trigonal BaSrAg2P2 (space group P-3m1) / r2SCAN+rVV10 / mean vibrational wavenumber of the Ba sublattice 89 cm-1 / mean vibrational wavenumber of the Sr sublattice 113 cm-1 / mean vibrational wavenumber of the Ag sublattice 98 cm-1 / mean vibrational wavenumber of the P sublattice 215 cm-1
Hf2Se3S (space group Pmn21) / r2SCAN+rVV10 / phonon cutoff frequency 301 cm-1 / ωLO,max at Γ 301 cm-1 / average phonon frequency ⟨ω⟩ 158 cm-1 / first-moment Debye temperature 304 K / width of the largest phonon bandgap 0 cm-1 / zero-point vibrational energy (ZPVE) 29.4 meV atom⁻¹
orthorhombic CuPtGaO4 (space group Imma) / HSE06 with spin–orbit coupling / σ/τ (undoped, 900 K) 0.0018 ×10¹⁸ per Ω m s
orthorhombic ZnScInS4 (space group Imma), T/K = 600 / r²SCAN / size of cubic forces relative to harmonic forces in per cent for classical thermal motion 28 / percentage contribution of four-phonon processes to the scattering of heat-carrying phonons 14 / percentage contribution of tunneling to thermal conductivity 14